formula, case, theory, remark, result
amorphous InGaZnO4 cooled from the melt at 3 K/ps, "O atom (neighbours Ga at 1.85 Å (which has 3 O), In at 2.19 Å (5 O), In at 2.20 Å (6 O); 3.21 Å from the defect) at an O vacancy (charge +1; the missing O was bonded to 1 Ga and 3 Zn; nearest metals Ga at 1.9 Å, Zn at 2.1 Å, Zn at 2.8 Å, Zn at 3.1 Å and Ga at 3.3 Å)", LAK on r2SCAN geometries, a learned potential made the glass; it may ionize in a larger cell; this form is never the stable one in HSE06, Ns↑ − Ns↓ in the atom's PAW sphere 0.005 electrons; p-orbital spin population in the atom's PAW sphere 0.057 electrons
amorphous oxide of In and Ga in the atomic ratio 1:2, "In atom (neighbours O at 2.09, 2.15, 2.18 and 2.20 Å; nearest metal Ga at 3.23 Å; 1.9 Å from the defect) with the most spin in its sphere at an O vacancy (charge +1; the missing O was bonded to 1 In and 2 Ga; nearest metals In at 1.9 Å, Ga at 1.9 Å, Ga at 2.3 Å, Ga at 3.1 Å and Ga at 3.7 Å)", r²SCAN, a learned potential made the glass; this form is never the stable one in HSE06, Ns↑ − Ns↓ in the atom's PAW sphere 0.073 electrons; p-orbital spin population in the atom's PAW sphere 0.052 electrons; d-orbital spin population in the atom's PAW sphere 0.014 electrons
Ga2O3 in the amorphous phase, "O atom (neighbours Ga at 1.85 Å (which has 4 O), Ga at 1.98 Å (5 O), Ga at 2.02 Å (4 O); 2.79 Å from the defect) at an O vacancy holding one H (charge 0; as H on metal; the missing O was bonded to 3 Ga; nearest metals Ga at 1.8 Å, Ga at 2.0 Å, Ga at 2.1 Å, Ga at 3.2 Å and Ga at 3.4 Å)", r²SCAN, a learned potential made the glass; this form is never the stable one in HSE06, Ns↑ − Ns↓ in the atom's PAW sphere 0.011 electrons; p-orbital spin population in the atom's PAW sphere 0.135 electrons
amorphous oxide of Ga and Zn in the atomic ratio 1:2, "O atom (neighbours Ga at 1.83 Å (which has 4 O), Ga at 1.94 Å (5 O), Zn at 2.05 Å (5 O); H at 2.29 Å; 2.29 Å from the defect) at interstitial H (charge 0; as H on metal; nearest metals Zn at 1.7 Å, Ga at 1.9 Å, Ga at 2.7 Å, Zn at 2.9 Å and Ga at 2.9 Å)", LAK on r2SCAN geometries, a learned potential made the glass; the structure isn't a minimum in HSE06; this form is never the stable one in HSE06, Ns↑ − Ns↓ in the atom's PAW sphere 0.004 electrons; p-orbital spin population in the atom's PAW sphere 0.109 electrons
amorphous In-Ga-Zn-O (In:Ga:Zn = 2:3:1), "In atom (neighbours O at 2.12, 2.13, 2.15, 2.21 and 2.24 Å; nearest metal Ga at 3.05 Å; 2.33 Å from the defect) at an O vacancy (charge +1; the missing O was bonded to 2 In and 2 Ga; nearest metals Ga at 1.9 Å, In at 2.3 Å, Ga at 2.5 Å, In at 2.8 Å and In at 3.6 Å)", LAK on r2SCAN geometries, a learned potential made the glass; it may ionize in a larger cell; this form is never the stable one in HSE06, Ns↑ − Ns↓ in the atom's PAW sphere 0.009 electrons; p-orbital spin population in the atom's PAW sphere 0.007 electrons; d-orbital spin population in the atom's PAW sphere 0.005 electrons
amorphous oxide of Ga and Zn in the atomic ratio 1:5, "O atom (neighbours Ga at 1.87 Å (which has 4 O), Zn at 1.90 Å (3 O), Zn at 2.01 Å (5 O), Zn at 2.20 Å (5 O); 3.04 Å from the defect) at an O vacancy (charge +1; the missing O was bonded to 4 Zn; nearest metals Zn at 1.8 Å, Zn at 1.9 Å, Zn at 2.0 Å, Zn at 2.4 Å and Zn at 3.1 Å)", r²SCAN, a learned potential made the glass; this form is never the stable one in HSE06, Ns↑ − Ns↓ in the atom's PAW sphere 0.004 electrons; p-orbital spin population in the atom's PAW sphere 0.051 electrons
amorphous In-Ga-Zn oxide (In:Ga:Zn = 1:1:2), "Zn atom (neighbours O at 2.00, 2.06, 2.06, 2.12, 2.17 and 2.32 Å; nearest metal Zn at 2.95 Å; 3.95 Å from the defect) at interstitial H (charge 0; as H on metal; nearest metals Zn at 1.7 Å, In at 2.2 Å, Zn at 2.4 Å, Zn at 2.6 Å and Zn at 3.2 Å)", LAK on r2SCAN geometries, a learned potential made the glass; the structure isn't a minimum in HSE06; this form is never the stable one in HSE06, Ns↑ − Ns↓ in the atom's PAW sphere 0.000 electrons; p-orbital spin population in the atom's PAW sphere 0.000 electrons; d-orbital spin population in the atom's PAW sphere 0.011 electrons
amorphous oxide of In and Ga in the atomic ratio 1:5, "In atom (neighbours O at 2.10, 2.11, 2.17, 2.22, 2.24 and 2.39 Å; nearest metal Ga at 2.88 Å; 4.55 Å from the defect) at an O vacancy (charge +1; the missing O was bonded to 1 In and 2 Ga; nearest metals Ga at 2.1 Å, In at 2.1 Å, Ga at 2.6 Å, Ga at 2.9 Å and Ga at 3.4 Å)", HSE06 on r2SCAN geometries, a learned potential made the glass; it may ionize in a larger cell; this form is never the stable one in HSE06, Ns↑ − Ns↓ in the atom's PAW sphere 0.006 electrons; p-orbital spin population in the atom's PAW sphere 0.001 electrons; d-orbital spin population in the atom's PAW sphere 0.000 electrons
amorphous In-Ga-Zn oxide (In:Ga:Zn = 4:1:1), "O atom (neighbours Ga at 1.85 Å (which has 4 O), Zn at 1.97 Å (4 O), Zn at 2.05 Å (4 O), Zn at 2.24 Å (4 O); H at 1.86 Å; 1.87 Å from the defect) at interstitial H (charge 0; as H on metal; nearest metals Zn at 1.8 Å, Zn at 2.3 Å, Zn at 2.3 Å, Ga at 2.3 Å and Ga at 2.5 Å)", LAK on r2SCAN geometries, a learned potential made the glass; the structure isn't a minimum in HSE06; this form is never the stable one in HSE06, Ns↑ − Ns↓ in the atom's PAW sphere 0.009 electrons; p-orbital spin population in the atom's PAW sphere 0.183 electrons
amorphous oxide of In and Zn in the atomic ratio 1:3, "O atom (neighbours Zn at 2.03 Å (which has 4 O), In at 2.11 Å (5 O), Zn at 2.12 Å (4 O), Zn at 2.18 Å (5 O); 2.48 Å from the defect) at interstitial H (charge 0; as H on metal; nearest metals Zn at 1.9 Å, Zn at 2.2 Å, Zn at 2.7 Å, Zn at 2.7 Å and Zn at 2.9 Å)", HSE06 on r2SCAN geometries, a learned potential made the glass; this form is never the stable one in HSE06, Ns↑ − Ns↓ in the atom's PAW sphere 0.003 electrons; p-orbital spin population in the atom's PAW sphere 0.059 electrons
amorphous oxide of In and Zn in the atomic ratio 1:5, "H atom (neighbours Zn at 1.65 Å (which has 3 O), Zn at 1.68 Å (3 O); nearest O at 2.71 and 2.74 Å) at an O vacancy holding two H (charge +1; as two H on metals; the missing O was bonded to 4 Zn; nearest metals Zn at 1.8 Å, Zn at 1.9 Å, Zn at 2.3 Å, Zn at 2.4 Å and Zn at 3.1 Å)", r²SCAN, a learned potential made the glass; the structure isn't a minimum in HSE06; this form is never the stable one in HSE06, Ns↑ − Ns↓ in the atom's PAW sphere 0.001 electrons
amorphous oxide of In and Zn in the atomic ratio 5:1, "O atom (neighbours In at 2.03 Å (which has 4 O), In at 2.15 Å (5 O), In at 2.26 Å (6 O); 2.08 Å from the defect) at an O vacancy holding one H (charge 0; as H on metal; the missing O was bonded to 3 In and 1 Zn; nearest metals Zn at 2.1 Å, In at 2.1 Å, In at 2.2 Å, In at 2.4 Å and In at 3.4 Å)", r²SCAN, a learned potential made the glass; it may ionize in a larger cell; this form is never the stable one in HSE06, Ns↑ − Ns↓ in the atom's PAW sphere 0.004 electrons; p-orbital spin population in the atom's PAW sphere 0.071 electrons